DFT results

At the DFT-PBEsol level, a P_C center (site 6 of 6) in C6Si5Sn in P3m1 (on 1 of 24 sublattice sites) shows a cell parameter a of 3.172 angstrom, a c-axis lattice parameter of 15.77 angstrom, a mean dopant–neighbour distance over the 4 closest atoms of 2.268 angstrom and a volumetric strain based on volume per atom of 2.117 %. At the HSE06@PBE level, a 2D form of BiI2LaO2 in P4mm (1 ML) shows a theoretical minimum direct band gap of 2.951 eV. At the DFT (LDA) level, Ge2PdPt in Pmn2_1 shows a cell volume per atom of 15.8 A^3/atom. According to DFT-PBEsol, NiPdSe2Te2 in P2/m has a DOS within ~0.4 eV of EF of 0.496 states/eV per atom. Measurements on bulk CdSe (P63mc) find a band gap of 1.7 eV (bulk). According to WC, wurtzite CdSe(10-10) (d_slab = 7.5 Å) has a theoretical electronic band gap of 1.47 eV. According to DFT-PBE, GaInSb2(11-20) in P3m1 (d_slab = 6.7 Å) has an electron affinity of 4.21 eV. At the WC level, Ag2AlSc in Fm-3m shows a theoretical electronic band gap of 0.00 eV. At the AM05 level, Li2NbO6Ta in R-3 shows an electron band mass of 0.59 m_0.